wurtzite GaN (P63mc), In on Ga's site next to interstitial H, charge +1, atom: Ga with 4 N at 1.91 to 2.04 Å, 2.1 Å from the defect by r²SCAN => ground-state Bader charge of Ga 1.60 e, change in Ga Bader charge relative to the perfect crystal -0.01 e